DFT results

Calculations on Ti2RuNiBi2 [I-42d] with GGA-PBEsol yield a theoretical smallest direct gap of 0.584 eV.
With LDA, we obtain for Li5PS4Cl2 [Amm2] (-4.5% uniaxial strain along [010], other dimensions held) a theoretical smallest direct gap of 2.479 eV.
With HSE, we obtain for Zn3HfSe2Br6 [P21/c] a theoretical smallest direct gap of 3.300 eV.
With GGA-PBEsol, we obtain for C14H14I6Sn [Cc] a theoretical smallest direct gap of 0.601 eV.
Calculations on SbAs3Se2Te4 [Pm] with HSE06+D3 yield a theoretical smallest direct gap of 0.617 eV.
With HSE, we obtain for ordered Zn0.5Hg0.5S0.25Se0.75 [P3m1] (biaxially strained by +2.4% in the (0001) plane) a theoretical smallest direct gap of 0.802 eV, an energy relative to the unstrained cell of 8.921 meV/atom and a mean in-plane stress, positive in tension of 2.327 GPa.
Calculations on Mg2Zn4SeTe5 [P3m1] with HSE yield a theoretical smallest direct gap of 1.677 eV and a hole mass (harmonic mean over directions) of 0.335 m_e.
Calculations on PbPtO4 [I41md] with B3PW91 yield a theoretical smallest direct gap of 2.344 eV.
Calculations on vacancy-ordered double perovskite Rb2SeBr6 (at a pressure of 2 GPa) with GGA-PBEsol yield a theoretical smallest direct gap of 1.795 eV.
With AM05, we obtain for Pb3SeO6 [R-3] (on the lattice of Ba3SeO6) a theoretical smallest direct gap of 1.471 eV.
Calculations on Pb6SSe4Te [Cm] (at a pressure of 4.5 GPa) with HSE yield a theoretical smallest direct gap of 0.610 eV.
Calculations on GeSi4 [Imm2] with r²SCAN yield a theoretical smallest direct gap of 1.012 eV.